DFT results

thermal ALD of CoSi on Co/Si-terminated CoSi(100) from Co(Me-amd)2, then Si2Cl6, then H2, doses: 10 Pa for 2 s then 100 Pa for 10 s then 100 Pa for 10 s, with 5 s purges, Me-amd: N,N'-dimethylacetamidinate by a mean-field microkinetic model on rev-vdW-DF2 (worse than guessing on published processes) (remark: this model missed its lab check; growth from the precursor alone may be false; the precursor already loosens a ligand as it lands; the model has no sink for the precursor's carbon, so any that stays limits growth; by-products leave only because the model's crowding weakens their binding; unlimited, CVD-like growth from an endless supply of gas, off the film's composition, with solid C favoured) -> net growth per cycle of cobalt at a deposition temperature of 100 °C 7.5 atoms/nm², net growth per cycle of silicon at a deposition temperature of 100 °C 0.013 atoms/nm², net growth per cycle of cobalt at a deposition temperature of 200 °C 3800 atoms/nm², net growth per cycle of silicon at a deposition temperature of 200 °C 1.0 atoms/nm², net growth per cycle of cobalt at a deposition temperature of 300 °C 17000 atoms/nm², net growth per cycle of silicon at a deposition temperature of 300 °C 2.5 atoms/nm²